Simulation summary

Crystal & Case & Theory & Remark & Segregation energy from a substitutional site in bulk WSi2 (negative if bound) (most stable site) [eV] \\
\hline
P substituting for Si at the (112)[1-10] symmetric tilt grain boundary in C11b WSi2 & one solute atom per 0.82 nm² & r²SCAN & not checked against measurements; the solute relaxes over 1 Å off that site & -0.91 \\